DFT results

According to PBE0@PBE, the (110) surface of HfSiO4 (space group I41/amd) (7.0 Å film) has a calculated energy gap of 6.74 eV. In the lab, bulk HfSiO4 (amorphous) shows a band gap of 6.0 eV.

At the PET-OMat-S+D3(BJ) (machine-learned potential) level, ordered RbAuI<sub>2.5</sub>Cl<sub>0.5</sub> (space group Cm, No. 8) shows an enthalpy of formation of -0.98 eV/atom.

At the PW91 level, a C-on-N substitution (next to 1 Nb and 5 Zr) in Zr<sub>3</sub>NbN<sub>4</sub> (space group Cmmm, No. 65) (1/16 substitution) (remark: doubtful: it includes the strain energy of another functional's geometry) shows a substitutional energy of 1.63 eV.

According to DFT (PBEsol), SrZn<sub>2</sub>Si<sub>2</sub> (space group Imm2, No. 44) has a N(E) within ~0.2 eV of E<sub>F</sub> of 0.235 states/eV per atom.

At the HSE06+D3(BJ) level, the (010) surface of Sb4S3Te3 (space group C2/m) (8.2 Å film) shows a calculated energy gap of 1.86 eV.

At the DFT (PBEsol) level, LiLaSb<sub>2</sub>(100) (space group P4/nmm, No. 129) (4.3 Å thick film) shows a surface energy of 0.88 J/m2.

According to optB88-vdW, TiMoN(100) (space group I-4m2, No. 119) (4.2 Å thick film) has a WF of 3.83 eV.

According to DFT (PBE), the (11-20) surface of LiPt (space group P-6m2) (8.3 Å film) has a N(E) within ~0.2 eV of E<sub>F</sub> of 0.534 states/eV per atom.

According to PBE+D3(BJ), ordered Sn<sub>0.25</sub>Si<sub>0.25</sub>Ge<sub>0.5</sub>(11-20) (space group R3m, No. 160) (d<sub>slab</sub> = 8.2 Å, hydrogen termination) (remark: doubtful: it includes the strain energy of another functional's geometry) has a surface formation energy with respect to the bulk and H<sub>2</sub> molecules of 0.386 J/m2.

At the DFT (PBE) level, a two-dimensional (2D) nanosheet of 1T-platinum diselenide (space group P-3m1, No. 164) (layer count 2) shows an IP of 4.80 eV.

According to r2SCAN+D3(BJ), BiSbSeTe<sub>2</sub> (space group P2/m, No. 10) has a hole effective mass m<sub>h</sub>* harmonically averaged over directions of 0.131 m0.

According to PET-MAD-S 1.6 (machine-learned potential), Sr<sub>2</sub>PdO<sub>3</sub>(100) (space group Immm, No. 71) (7.2 Å thick film) has a surface energy of 1.37 J/m2.

At the DFT (PBEsol) level, Eu<sub>3</sub>Zn<sub>6</sub>As<sub>4</sub>P<sub>2</sub> (space group C2/m, No. 12) shows a net spin moment of 1.40 μB/atom.

At the DFT (PBE) level, the (11-20) surface of InGaSb2 (space group P3m1) (6.8 Å film) shows a calculated energy gap of 0.56 eV. Experimentally, bulk Ga0.5In0.5Sb (alloy, F-43m) has a band gap of 0.34 eV.

According to DFT (PBEsol), a (11-20)-oriented surface of rosiaite (lead metaantimonate) (10.8 Å thick film) has a calculated direct gap E<sub>g</sub>,dir of 2.301 eV.

According to DFT (PBE), a thin film exposing the (001) face of HfNi<sub>4</sub>As<sub>2</sub> (about 8 Å thick, orientation given in the ordered crystal's axes, with iron in place of the outermost nickel) has a mean nearest-neighbour distance of 2.447 Å, a vertical distance between the top and bottom atoms of 6.206 Å and a nearest-neighbour separation between a substitutional atom and the host film of 2.423 Å.